Computed values

| Formula | Space group | Case | Functional | Remark | Result |
|---|---|---|---|---|---|
| β-Ga2O3 | - | potassium on the gallium site (K_Ga), charge +1, spin 3/2, on the Ga site with 4 O at a mean 1.84 Å, about C1 symmetry, nucleus: K with 6 O at 2.22 to 3.22 Å, part of the defect, 2.22 Å from the atom with the most spin | r2SCAN on HSE06 geometries | a lower, rearranged state exists; the sign means little, as η is near 1 | quadrupole coupling constant CQ of ³⁹K -4.12 MHz |
| wurtzite AlN | P63mc, #186 | potassium on the aluminum site (K_Al), charge -1, spin 1/2, about Cs symmetry, nucleus: K with 5 N at 2.29 to 3.10 Å, part of the defect, 2.29 Å from the atom with the most spin | PBEsol on HSE06 geometries | - | quadrupole coupling constant CQ of ³⁹K 5.77 MHz; atomic spin population (Voronoi partitioning) 0.052 electrons |